{"formula": "reaction MoH2Cp2* + H* → MoH2(Cp)* + CpH* on Mo(110)", "xc": "harmonic transition-state theory on RPBE//rev-vdW-DF2", "remark": "the saddle is only one stage's, and another may be higher; the barrier may be far too high, as the path may not begin at the reactant's lowest pose; DFT didn't follow the whole path", "log10 of the backward rate constant in site⁻¹ s⁻¹ at 300 °C and unit coverages": 5.1}